crystal & space group & functional & result \\
\hline
monoclinic KAsH & C2/m & DFT-r2SCAN & electron effective mass at 30° from the normal to the ab plane 0.29 m_e; electron effective mass along the b axis 0.52 m_e; electron effective mass at 9° from [10−1] 0.74 m_e \\
orthorhombic magnesium telluride & Cmcm & r²SCAN+rVV10 & conduction-band effective mass along c 0.20 m_e; electron effective mass along the b axis 1.3 m_e; electron effective mass along [100] 1.6 m_e \\
rhombohedral rubidium lanthanum cerium sulfide (Rb4La3CeS8) & R-3m & r²SCAN+rVV10 & conduction-band effective mass parallel to the ab plane 1.4 m_e; conduction-band effective mass along c 1.2 m_e \\
monoclinic C13H8F2N4S & C2/c & r²SCAN+rVV10 & electron effective mass at 26° from [101] 3.4 m_e; electron effective mass along the b axis 3.5 m_e; electron effective mass at 14° from [10−1] 9.7 m_e \\
monoclinic barium iridium oxide (Ba3IrO6) & C2/m & DFT-r2SCAN & electron effective mass along the b axis 0.94 m_e; conduction-band effective mass along c 1.5 m_e; effective mass of electrons normal to the (100) plane 24 m_e \\
monoclinic indium uranium chloride (In3UCl7) & Cm & r²SCAN+U & electron effective mass in a direction tilted 5 degrees from the a axis 2.7 m_e; electron effective mass at 5° from the normal to the ab plane 15 m_e; electron effective mass along the b axis 22 m_e \\
orthorhombic francium gadolinium zinc sulfide (FrGdZnS3) & Cmcm & r²SCAN+rVV10 & electron effective mass along [100] 0.80 m_e; conduction-band effective mass along c 2.2 m_e; electron effective mass along the b axis 5.7 m_e \\
IrTe6Cl3 & R-3c & r²SCAN+rVV10 & conduction-band effective mass parallel to the ab plane 1.3 m_e; conduction-band effective mass along c 0.34 m_e \\
K3Br2Cl & P-3m1 & r²SCAN+rVV10 & conduction-band effective mass parallel to the ab plane 0.41 m_e; conduction-band effective mass along c 0.40 m_e \\
rhombohedral potassium manganese niobium chloride (K2MnNb6Cl18) & R-3 & r²SCAN+U & conduction-band effective mass parallel to the ab plane 23 m_e; conduction-band effective mass along c 18 m_e \\
monoclinic KCrP2Se5S2 & C2 & r²SCAN+rVV10 & electron effective mass along the b axis 2.1 m_e; electron effective mass at 9° from [10−1] 22 m_e; electron effective mass at 8° from [101] 26 m_e \\
monoclinic In2MoO4(TeO3)2 & P2_1/c & r²SCAN+rVV10 & electron m* at 7° relative to the c axis 0.95 m_e; electron effective mass along the b axis 1.2 m_e; effective mass of conduction electrons along a direction inclined 7° to the reciprocal lattice vector a* 10 m_e \\